First-principles data

Formula, Symmetry, System, Functional, Remark, Result
cobalt silicide (CoSi2), #225, Ni_Si defect, DFT-r2SCAN, not checked against measurements, "E_sol(Ni), μ_Ni = E_bulk(Ni), μ_Si = E_bulk(Si) 1.19 eV"
lanthanum interstitial in amorphous SiO2, -, "total cell charge 0, mean over cells of the lowest-energy site", HSE06 on r²SCAN geometries, not checked against measurements; a learned potential made the glass, solution energy referenced to the isolated La atom -3.59 eV
molybdenum silicide (MoSi2), #139, Ag_Mo defect, optB86b-vdW on r²SCAN geometries, not checked against measurements; may not be converged with the cell's size, "E_sol(Ag), μ_Ag = E_bulk(Ag), μ_Mo = E_bulk(Mo) 3.96 eV"
Pd2Si, P-62m, "H trapped at a vacancy of Pd, the lowest of the inequivalent Pd sites, H next to 2 Pd, including the vacancy's formation, H taken from H2 gas, removed Pd referred to the pure element", PBEsol on rescaled r²SCAN geometries, not checked against measurements, solution energy without ZPE correction 1.86 eV; heat of solution with the ZPE correction calculated in r2SCAN 1.89 eV